Calculated properties

Within BEEF-vdW, blue gold (In$_2$Au) is found to have an enthalpy of formation of -0.18 eV per atom. When it is measured, the formation enthalpy is -18 kcal/mol (298.15 K).